First-principles data

According to DFT-r2SCAN, SrZn2F6 [C2/m] has a dimensionless Fröhlich coupling strength for electrons of 4.59, a conduction-band polaron binding energy of 205 meV, an effective mass of the electron polaron of 1.8 m_e, a Fröhlich coupling constant α for holes of 16.9 and a mean longitudinal optical phonon energy of 42 meV.